Computed values

rhombohedral Sn2SeTe (R-3m), +6.75% shear strain between [1-100] and [0001]
functional: DFT-PBE
average nearest-neighbor distance: 2.979 angstrom
shortest bond length from Te to its first coordination sphere: 3.097 angstrom
distance from Te to its farthest first-shell neighbor: 3.231 angstrom